Computed values

Task: estimate the transition-state theory with Eckart tunneling on ωB97M-V//ωB97X-D3(BJ) result for the gas-phase protolysis RuOF4 + CH3CH(CH3)OH → RuO(CH3CH(CH3)O)F3 + HF (remark: this method missed its lab check on rates; overstated, as the saddle lies below the reactants).
Answer: log10(k∞/k_coll) at 100 °C -4.2, log10(k∞/k_coll) at 200 °C -4.6, log10(k∞/k_coll) at 300 °C -4.8 and log10(k∞/k_coll) at 400 °C -5.0

Q: What does transition-state theory with Eckart tunneling on ωB97M-V//ωB97X-D3(BJ) give for the ligand redistribution RhF6(g) + Ga(CH3)3(g) → Rh(CH3)F5(g) + Ga(CH3)2F(g) (remark: not checked against measurements; in ωB97M-V at 300 °C it's limited by collisions, so only an upper bound; one step's saddle wasn't found in DFT; overstated, as the saddle lies below the reactants; the pair may be trapped as a complex)?
A: The log10(k∞/k_coll) at 100 °C is 0.0, the log10(k∞/k_coll) at 200 °C is 0.0, the log10(k∞/k_coll) at 300 °C is 0.0 and the log10(k∞/k_coll) at 400 °C is 0.0.

Task: estimate the transition-state theory with Eckart tunneling on ωB97M-V//ωB97X-D3(BJ) result for the ligand redistribution TiF4(g) + SiCl(CH3)3(g) → TiClF3(g) + SiF(CH3)3(g) (remark: not checked against measurements).
Answer: log10(k∞/k_coll) at 100 °C -15.1, log10(k∞/k_coll) at 200 °C -13.1, log10(k∞/k_coll) at 300 °C -11.8 and log10(k∞/k_coll) at 400 °C -10.8

Task: estimate the transition-state theory with Eckart tunneling on ωB97M-V//ωB97X-D3(BJ) result for the gas-phase silylation W(CH3)6 + Si2H6 → W(SiH3)(CH3)5 + SiH3CH3 (remark: not checked against measurements; part of the path wasn't followed, so the barrier may be higher).
Answer: log10(k∞/k_coll) at 100 °C -24.8, log10(k∞/k_coll) at 200 °C -21.3, log10(k∞/k_coll) at 300 °C -18.9 and log10(k∞/k_coll) at 400 °C -17.3

Task: estimate the transition-state theory with Eckart tunneling on ωB97M-V//ωB97X-D3(BJ) result for the abstraction RhCl(CO)2(g) + GeH3(g) → Rh(CO)2(g) + GeH3Cl(g) (remark: not checked against measurements; in ωB97M-V at 300 °C it's limited by collisions, so only an upper bound; overstated, as the saddle lies below the reactants).
Answer: log10(k∞/k_coll) at 100 °C 0.0, log10(k∞/k_coll) at 200 °C 0.0, log10(k∞/k_coll) at 300 °C 0.0 and log10(k∞/k_coll) at 400 °C 0.0

Task: estimate the transition-state theory with Eckart tunneling on ωB97M-V//ωB97X-D3(BJ) result for the gas-phase abstraction SiH(N(CH3)2)3 + H → SiH(N(CH2)(CH3))(N(CH3)2)2 + H2.
Answer: log10(k∞/k_coll) at 100 °C -3.6, log10(k∞/k_coll) at 200 °C -3.3, log10(k∞/k_coll) at 300 °C -3.0 and log10(k∞/k_coll) at 400 °C -2.8

Task: estimate the transition-state theory with Eckart tunneling on ωB97M-V//ωB97X-D3(BJ) result for the gas-phase abstraction Rh(EtCp)(cod) + CH3 → Rh(cyclo[CH2CH2CHCHCH2CHCHCH])(EtCp) + CH4 (cod: 1,5-cyclooctadiene) (remark: not checked against measurements).
Answer: log10(k∞/k_coll) at 100 °C -8.4, log10(k∞/k_coll) at 200 °C -7.7, log10(k∞/k_coll) at 300 °C -7.1 and log10(k∞/k_coll) at 400 °C -6.7

Task: estimate the transition-state theory with Eckart tunneling on ωB97M-V//ωB97X-D3(BJ) result for the gas-phase formation of SiH3OC(CH3)(O) and HN(CH3)2 from SiH3N(CH3)2 and CH3C(O)OH by protonolysis (remark: this method missed its lab check on rates; overstated, as the saddle lies below the reactants).
Answer: log10(k∞/k_coll) at 100 °C -2.9, log10(k∞/k_coll) at 200 °C -3.6, log10(k∞/k_coll) at 300 °C -4.1 and log10(k∞/k_coll) at 400 °C -4.3

Q: What does transition-state theory with Eckart tunneling on ωB97M-V//ωB97X-D3(BJ) give for the abstraction Ti(CH3)Cl3(g) + H(g) → Ti(CH2)Cl3(g) + H2(g) (remark: not checked against measurements)?
A: The log10(k∞/k_coll) at 100 °C is -6.0, the log10(k∞/k_coll) at 200 °C is -5.2, the log10(k∞/k_coll) at 300 °C is -4.7 and the log10(k∞/k_coll) at 400 °C is -4.3.

Task: estimate the transition-state theory with Eckart tunneling on ωB97M-V//ωB97X-D3(BJ) result for the gas-phase formation of HfBrI3 and HI from HfI4 and HBr by protonolysis (remark: this method missed its lab check on rates).
Answer: log10(k∞/k_coll) at 100 °C -7.2, log10(k∞/k_coll) at 200 °C -6.3, log10(k∞/k_coll) at 300 °C -5.6 and log10(k∞/k_coll) at 400 °C -5.2

Q: What does transition-state theory with Eckart tunneling on ωB97M-V//ωB97X-D3(BJ) give for the gas-phase protolysis TiCpCl3 + HI → TiCpCl2I + HCl (remark: this method missed its lab check on rates)?
A: The log10(k∞/k_coll) at 100 °C is -15.2, the log10(k∞/k_coll) at 200 °C is -13.1, the log10(k∞/k_coll) at 300 °C is -11.6 and the log10(k∞/k_coll) at 400 °C is -10.6.

Task: estimate the transition-state theory with Eckart tunneling on ωB97M-V//ωB97X-D3(BJ) result for the gas-phase abstraction Ru(MeCp)2 + CH3 → Ru(cyclo[C(CH2)CHCHCHCH])(MeCp) + CH4 (remark: not checked against measurements).
Answer: log10(k∞/k_coll) at 100 °C -8.7, log10(k∞/k_coll) at 200 °C -7.9, log10(k∞/k_coll) at 300 °C -7.2 and log10(k∞/k_coll) at 400 °C -6.7

Task: estimate the transition-state theory with Eckart tunneling on ωB97M-V//ωB97X-D3(BJ) result for the gas-phase reaction MoF6 + SiH3NHSiH3 → Mo(N(SiH3)2)F5 + HF (second reactant: a molecular model of an imide bridge; surface modeled: silicon nitride) (remark: not checked against measurements).
Answer: log10(k∞/k_coll) at 400 °C -12.4

Task: estimate the transition-state theory with Eckart tunneling on ωB97M-V//ωB97X-D3(BJ) result for the gas-phase formation of Ta(CH3O)(CH3)2Cl2 and CH4 from Ta(CH3)3Cl2 and CH3OH by protonolysis (remark: this method missed its lab check on rates).
Answer: log10(k∞/k_coll) at 100 °C -9.8, log10(k∞/k_coll) at 200 °C -8.9, log10(k∞/k_coll) at 300 °C -8.3 and log10(k∞/k_coll) at 400 °C -7.9

Q: What does transition-state theory with Eckart tunneling on ωB97M-V//ωB97X-D3(BJ) (ωB97X-V for some structures) give for the ligand redistribution MoF5(g) + SiH(CH3)3(g) → MoHF4(g) + SiF(CH3)3(g) (remark: not checked against measurements)?
A: The log10(k∞/k_coll) at 100 °C is -7.3, the log10(k∞/k_coll) at 200 °C is -7.0, the log10(k∞/k_coll) at 300 °C is -6.8 and the log10(k∞/k_coll) at 400 °C is -6.7.

Task: estimate the transition-state theory with Eckart tunneling on ωB97M-V//ωB97X-D3(BJ) result for the gas-phase reaction Ru(C2H5)Cp(CO)2 + Si(NH2)(OSiH3)3 → Ru(NHSi(OSiH3)3)Cp(CO)2 + C2H6 (second reactant: a molecular model of an amino group on oxide; surface modeled: silicon oxynitride) (remark: not checked against measurements).
Answer: log10(k∞/k_coll) at 100 °C -35.5, log10(k∞/k_coll) at 200 °C -29.7, log10(k∞/k_coll) at 300 °C -25.9 and log10(k∞/k_coll) at 400 °C -23.2

Task: estimate the transition-state theory with Eckart tunneling on ωB97M-V//ωB97X-D3(BJ) result for the gas-phase formation of TaH2(CH3O)3 and CH3OH from TaH(CH3O)4 and H2 by protonolysis (remark: this method missed its lab check on rates).
Answer: log10(k∞/k_coll) at 100 °C -20.9, log10(k∞/k_coll) at 200 °C -17.2, log10(k∞/k_coll) at 300 °C -14.9 and log10(k∞/k_coll) at 400 °C -13.2

Q: What does transition-state theory with Eckart tunneling on ωB97M-V//ωB97X-D3(BJ) give for the gas-phase abstraction Rh(EtCp)(CO)2 + O → Rh(cyclo[C(CH2CH2)CHCHCHCH])(CO)2 + OH (remark: not checked against measurements; overstated, as the saddle lies below the reactants)?
A: The log10(k∞/k_coll) at 100 °C is -0.4, the log10(k∞/k_coll) at 200 °C is -0.9, the log10(k∞/k_coll) at 300 °C is -1.3 and the log10(k∞/k_coll) at 400 °C is -1.6.

Task: estimate the transition-state theory with Eckart tunneling on ωB97M-V//ωB97X-D3(BJ) result for the gas-phase protolysis MoO2I2 + (CH3)3CNH2 → MoO2((CH3)3CNH)I + HI (remark: this method missed its lab check on rates).
Answer: log10(k∞/k_coll) at 100 °C -11.2, log10(k∞/k_coll) at 200 °C -10.2, log10(k∞/k_coll) at 300 °C -9.5 and log10(k∞/k_coll) at 400 °C -9.0

Q: What does transition-state theory with Eckart tunneling on ωB97M-V//ωB97X-D3(BJ) give for the abstraction Zn(CH3)2(g) + O(g) → Zn(CH2)(CH3)(g) + OH(g) (remark: in ωB97M-V at 300 °C it's limited by collisions, so only an upper bound; overstated, as the saddle lies below the reactants; the pair may be trapped as a complex)?
A: The log10(k∞/k_coll) at 100 °C is 0.0, the log10(k∞/k_coll) at 200 °C is 0.0, the log10(k∞/k_coll) at 300 °C is 0.0 and the log10(k∞/k_coll) at 400 °C is 0.0.

Q: What does transition-state theory with Eckart tunneling on ωB97M-V//ωB97X-D3(BJ) give for the gas-phase ligand exchange Co(CH2CHCH2)(CO)3 + Al(C2H5)3 → Co(C2H5)(CO)3 + Al(CH2CHCH2)(C2H5)2 (remark: not checked against measurements; a lower saddle may exist)?
A: The log10(k∞/k_coll) at 100 °C is -14.8, the log10(k∞/k_coll) at 200 °C is -13.1, the log10(k∞/k_coll) at 300 °C is -12.1 and the log10(k∞/k_coll) at 400 °C is -11.3.

Task: estimate the transition-state theory with Eckart tunneling on ωB97M-V//ωB97X-D3(BJ) result for the gas-phase ligand exchange AlH(CH3)2 + SiH(CH3)3 → AlH2(CH3) + Si(CH3)4 (remark: not checked against measurements).
Answer: log10(k∞/k_coll) at 100 °C -19.0, log10(k∞/k_coll) at 200 °C -16.3, log10(k∞/k_coll) at 300 °C -14.4 and log10(k∞/k_coll) at 400 °C -13.1

Q: What does transition-state theory with Eckart tunneling on ωB97M-V//ωB97X-D3(BJ) give for the gas-phase protolysis TaF3I2 + HI → TaF2I3 + HF (remark: this method missed its lab check on rates)?
A: The log10(k∞/k_coll) at 100 °C is -10.9, the log10(k∞/k_coll) at 200 °C is -9.6, the log10(k∞/k_coll) at 300 °C is -8.7 and the log10(k∞/k_coll) at 400 °C is -8.0.

Q: What does transition-state theory with Eckart tunneling on ωB97M-V//ωB97X-D3(BJ) give for the gas-phase reaction Ru(cyclo[CHCHCHCHN])(EtCp) + SiF(OSiH3)3 → Ru(cyclo[CHCHCHCHN])F + Si(OSiH3)3(cyclo[C(CH2CH3)CHCHCHCH]) (second reactant: a molecular model of a fluoride; surface modeled: silica) (remark: not checked against measurements; in ωB97M-V at 300 °C it's limited by the products' separation, so only an upper bound)?
A: The log10(k∞/k_coll) at 100 °C is -53.9, the log10(k∞/k_coll) at 200 °C is -42.3, the log10(k∞/k_coll) at 300 °C is -34.9 and the log10(k∞/k_coll) at 400 °C is -30.0.

Task: estimate the transition-state theory with Eckart tunneling on ωB97M-V//ωB97X-D3(BJ) result for the gas-phase ligand metathesis of allyldicarbonyl(cyclopentadienyl)molybdenum with SiH2Cl2 giving dicarbonyl(cyclopentadienyl)hydridomolybdenum and SiHCl2CH2CHCH2 (remark: not checked against measurements; part of the path wasn't followed, so the barrier may be higher).
Answer: log10(k∞/k_coll) at 100 °C -25.6, log10(k∞/k_coll) at 200 °C -21.5, log10(k∞/k_coll) at 300 °C -18.8 and log10(k∞/k_coll) at 400 °C -16.9

Q: What does transition-state theory with Eckart tunneling on ωB97M-V//ωB97X-D3(BJ) give for the gas-phase ligand exchange Pt(MeCp)(CH3)3 + TiCl4 → Pt(MeCp)(CH3)2Cl + Ti(CH3)Cl3 (remark: not checked against measurements)?
A: The log10(k∞/k_coll) at 100 °C is -28.4, the log10(k∞/k_coll) at 200 °C is -23.7, the log10(k∞/k_coll) at 300 °C is -20.7 and the log10(k∞/k_coll) at 400 °C is -18.5.

Task: estimate the transition-state theory with Eckart tunneling on ωB97M-V//ωB97X-D3(BJ) result for the gas-phase reaction H2O + SiCl(OSiH3)3 → HCl + Si(OH)(OSiH3)3 (second reactant: a molecular model of a chloride; surface modeled: silica) (remark: not checked against measurements).
Answer: log10(k∞/k_coll) at 100 °C -15.4, log10(k∞/k_coll) at 200 °C -13.3, log10(k∞/k_coll) at 300 °C -11.8 and log10(k∞/k_coll) at 400 °C -10.8